{"formula": "La-doped tetragonal (P42/nmc) HfO2 with La on 6.25% of cation sites and compensating vacancies on 1.56% of O sites", "case": "clamped to the polar phase's (111) plane at +1% biaxial strain, in its own lowest orientation, one quasi-random Hf30La2O63 cell", "xc": "DFT-LDA", "remark": "the same calculation in r2SCAN+rVV10 missed its lab check; the tetragonal cell is distorted, and is tetragonal only on average", "average low-frequency dielectric constant at constant strain": 31.3, "strain-clamped static relative permittivity normal to the film, c axis at about 55° to the normal": 27.3, "lowest principal static dielectric constant at constant strain": 24.0, "ε2^S (static, ε1^S ≤ ε2^S ≤ ε3^S, principal values)": 30.7, "ε_max^S (static, largest principal value)": 39.2}